First-principles data

- tetragonal BaPdGeSi₂ (space group I4mm, no. 107), (100) face, thickness t = 8.8 Å: rev-vdW-DF2 (remark: doubtful) density of states within about 0.2 eV of the Fermi level 0.385 states/eV per atom
- rhombohedral PtAg₂Cu₄ (space group R3m, no. 160): r2SCAN meta-GGA density of states within about 0.2 eV of the Fermi level 0.308 states/eV per atom
- Pt₄In, thin (100)-oriented layer, ≈9-Å-thick layer, film plane {310} in the underlying cubic frame, outermost Pt exchanged for Ir: HSE06 hybrid DFT density of states within about 0.2 eV of the Fermi level 0.633 states/eV per atom
- orthorhombic Mn₃Fe₄Co₂Ni (space group Pmmm, no. 47), (110) face, thickness t = 8.0 Å: r2SCAN meta-GGA density of states within about 0.2 eV of the Fermi level 0.768 states/eV per atom, spin polarisation near the Fermi level -57.53 %, largest spin moment on one atom 3.643 μB
- La2Ni2Sn (space group P4/mbm), (100) surface, 11.2 Å film: HSE12 density of states within about 0.2 eV of the Fermi level 0.394 states/eV per atom
- hexagonal Sc₂RhGa₃ (space group P6₃/mmc, no. 194), (10-10) face, thickness t = 4.5 Å: GGA-PBEsol density of states within about 0.2 eV of the Fermi level 0.885 states/eV per atom
- monoclinic Ti₃InN (space group C2/m, no. 12), (010) face, thickness t = 4.1 Å: r2SCAN+SOC density of states within about 0.2 eV of the Fermi level 0.997 states/eV per atom
- trigonal CoPtCu₄ (space group P-3m1, no. 164), (10-10) face, thickness t = 9.0 Å: HSE06 hybrid DFT density of states within about 0.2 eV of the Fermi level 0.265 states/eV per atom, spin polarisation near the Fermi level -3.82 %, largest spin moment on one atom 2.170 μB
- orthorhombic Ni₂CuAl₄ (space group Amm2, no. 38), (010) face, thickness t = 4.1 Å: HSE06 hybrid DFT density of states within about 0.2 eV of the Fermi level 0.409 states/eV per atom
- orthorhombic Rh₆CuAl₅ (space group Cmmm, no. 65), (010) face, thickness t = 6.3 Å: GGA-PBEsol density of states within about 0.2 eV of the Fermi level 0.624 states/eV per atom
- Sr2Ca (space group I4/mmm), (110) surface, 14.5 Å film: AM05 density of states within about 0.2 eV of the Fermi level 1.267 states/eV per atom
- tetragonal YSc₄Pd₅ (space group P4/mmm, no. 123): BEEF-vdW density of states within about 0.2 eV of the Fermi level 0.658 states/eV per atom
- tetragonal Ta₅VMo₄ (space group P4/mmm, no. 123), (110) face, thickness t = 4.5 Å: r2SCAN meta-GGA (remark: doubtful) density of states within about 0.2 eV of the Fermi level 1.181 states/eV per atom
- tetragonal HfPdCuSi₂ (space group I-4m2, no. 119), (100) face, thickness t = 7.5 Å: r2SCAN meta-GGA density of states within about 0.2 eV of the Fermi level 0.348 states/eV per atom
- CaPdIn₂, thin (001)-oriented layer, ≈8-Å-thick layer: r2SCAN meta-GGA density of states within about 0.2 eV of the Fermi level 0.696 states/eV per atom
- orthorhombic Mg₅TiIr₆ (space group Immm, no. 71), (001) face, thickness t = 6.5 Å: r2SCAN+D3(BJ) density of states within about 0.2 eV of the Fermi level 0.725 states/eV per atom
- SrAu₂AgGe, thin (010)-oriented layer, ~9 Å slab cut parallel to the {100} planes of the tetragonal parent structure: optB86b-vdW density of states within about 0.2 eV of the Fermi level 0.442 states/eV per atom
- Pu2Pd2In (space group P4/mbm): DFT-LDA (remark: not the ground state) density of states within about 0.2 eV of the Fermi level 3.654 states/eV per atom, spin polarisation near the Fermi level 82.52 %, largest spin moment on one atom 5.081 μB
- orthorhombic ordered CoTeCl₀.₅Br₀.₅ (space group Pmm2, no. 25), ultrathin sheet, 2-layer: r2SCAN+rVV10 density of states within about 0.2 eV of the Fermi level 0.311 states/eV per atom, largest spin moment on one atom 0.352 μB
- monoclinic LaNb₂O₆ (space group C2/m, no. 12), (110) face, thickness t = 11.0 Å: HSE06 hybrid DFT density of states within about 0.2 eV of the Fermi level 0.186 states/eV per atom
- CaCu2Ge (space group P63/mmc), (10-10) surface, 7.1 Å film: HSE06 hybrid DFT (remark: doubtful) density of states within about 0.2 eV of the Fermi level 0.161 states/eV per atom
- trigonal RuRhCoAl (space group P3m1, no. 156), (11-20) face, thickness t = 8.2 Å: DFT-LDA density of states within about 0.2 eV of the Fermi level 1.368 states/eV per atom, spin polarisation near the Fermi level -23.86 %, largest spin moment on one atom 1.732 μB
- TaPt₅, thin (110)-oriented layer, ≈14-Å-thick layer, film plane {311} in the underlying cubic frame, outermost Pt exchanged for Ni: GGA-PBEsol density of states within about 0.2 eV of the Fermi level 0.825 states/eV per atom
- hexagonal Cu₃Sn (space group P6₃/mmc, no. 194), (11-20) face, thickness t = 13.7 Å: r2SCAN+SOC density of states within about 0.2 eV of the Fermi level 0.323 states/eV per atom
- tetragonal MgSc₃Ru₂ (space group P4/mmm, no. 123), (110) face, thickness t = 9.1 Å: r2SCAN+D3(BJ)-ATM (remark: doubtful) density of states within about 0.2 eV of the Fermi level 0.800 states/eV per atom
- monoclinic Ga₈Al₃ (space group C2/m, no. 12), (100) face, thickness t = 12.8 Å: HSE06 hybrid DFT (remark: doubtful) density of states within about 0.2 eV of the Fermi level 0.298 states/eV per atom
- Ni5Sn (space group Cmmm): BEEF-vdW density of states within about 0.2 eV of the Fermi level 1.335 states/eV per atom, spin polarisation near the Fermi level -11.12 %, largest spin moment on one atom 0.061 μB
- tetragonal ordered W₁.₅Mo₀.₅Cr (space group P4/mmm, no. 123), (110) face, thickness t = 6.5 Å: r2SCAN+rVV10 density of states within about 0.2 eV of the Fermi level 0.858 states/eV per atom
- hexagonal CaYPd₄Al₂ (space group P-6m2, no. 187): HSE12s density of states within about 0.2 eV of the Fermi level 0.453 states/eV per atom
- La2Cu2O5 (space group Pbam), (100) surface, 10.8 Å film: r2SCAN meta-GGA density of states within about 0.2 eV of the Fermi level 0.358 states/eV per atom
- orthorhombic Ti₂Ni₃Si₄ (space group Cmce, no. 64), (110) face, thickness t = 7.0 Å: r2SCAN+rVV10 density of states within about 0.2 eV of the Fermi level 0.500 states/eV per atom
- orthorhombic BaPtIn₂ (space group Cmcm, no. 63), (001) face, thickness t = 12.0 Å: r2SCAN meta-GGA density of states within about 0.2 eV of the Fermi level 0.536 states/eV per atom